Calculated properties

At the r²SCAN level, RhCr8 in I4/mmm shows a Cr–Cr nearest-neighbor distance of 2.51 Å and a Cr–Rh nearest-neighbor distance of 2.61 Å.
At the r²SCAN level, RhSbO4 in P21/c shows a Sb–O nearest-neighbor distance of 1.96 Å and a Rh–O nearest-neighbor distance of 2.03 Å.
According to r²SCAN, T2-Al2MgC2 in P-3m1 has an Al–C nearest-neighbor distance of 2.00 Å and a Mg–C nearest-neighbor distance of 2.50 Å.
At the r²SCAN level, Bi2SnMg8 in C2/m shows a Mg–Bi nearest-neighbor distance of 3.03 Å, a Mg–Mg nearest-neighbor distance of 3.06 Å and a Mg–Sn nearest-neighbor distance of 3.10 Å.
According to r²SCAN, Ag3Sr2Ba3 in Cmcm has an Ag–Ag nearest-neighbor distance of 2.91 Å, a Sr–Ag nearest-neighbor distance of 3.33 Å and a Ba–Ag nearest-neighbor distance of 3.58 Å.
According to r²SCAN, MnFe14Ga in Cmmm has a Fe–Fe nearest-neighbor distance of 2.44 Å, a Fe–Ga nearest-neighbor distance of 2.50 Å and a Mn–Fe nearest-neighbor distance of 2.50 Å.
At the r²SCAN level, AgRb2F6 in I4/mmm shows an Ag–F nearest-neighbor distance of 1.92 Å and a Rb–F nearest-neighbor distance of 2.96 Å.
At the r²SCAN+U+rVV10 level, MoH2Br6 in P-1 shows a H–Br nearest-neighbor distance of 1.44 Å and a Mo–Br nearest-neighbor distance of 2.56 Å.
At the r²SCAN level, Al6Fe6Hf in Immm shows a Fe–Fe nearest-neighbor distance of 2.46 Å, a Fe–Al nearest-neighbor distance of 2.51 Å and a Hf–Al nearest-neighbor distance of 2.84 Å.
At the r²SCAN+rVV10 level, ZnHgCsCl5 in C2/c shows a Zn–Cl nearest-neighbor distance of 2.27 Å, a Hg–Cl nearest-neighbor distance of 2.48 Å and a Cs–Cl nearest-neighbor distance of 3.34 Å.
According to r²SCAN, ZnMn8Nb3 in Cm has a Mn–Mn nearest-neighbor distance of 2.39 Å, a Mn–Zn nearest-neighbor distance of 2.80 Å, a Nb–Mn nearest-neighbor distance of 2.80 Å and a Nb–Nb nearest-neighbor distance of 2.82 Å.
According to r²SCAN, Zn8Ca3Sr in R3m has a Zn–Zn nearest-neighbor distance of 2.74 Å, a Ca–Zn nearest-neighbor distance of 3.20 Å and a Sr–Zn nearest-neighbor distance of 3.27 Å.